crystal	system	theory	force pulling the SiCl back (at 140.08 fs) [eV/Å]
Si(111), with one Cl on each top Si atom	recoil ejection of SiCl from the surface, kick along the outward normal to the group SiCl as a whole, which has 3 Si-Si bonds to the surface and whose Si lies 2.06 Å below the highest atom, 1.15 nm² cell at 0 K, one trajectory after a recoil of 8.435 eV	r²SCAN molecular dynamics	0.35